Computed values

In2Ru in #70 by PBEsol => E_form 0.03 eV per atom
Pd2PtMg in #123, -2% equibiaxial strain in (001) by vdW-DF-cx (remark: doubtful) => elastic strain energy 5.806 meV/atom